First-principles data

gas-phase oxidative addition Ir(acac)(cod) + HI → IrH(acac)(cod)I, acac: acetylacetonate, cod: 1,5-cyclooctadiene by PBE0-D3(BJ)//ωB97X-D3(BJ) (remark: the same calculation in ωB97M-V missed its lab check on transition metals' reaction enthalpies) → ΔHr(T = 298 K) -88.9 kJ/mol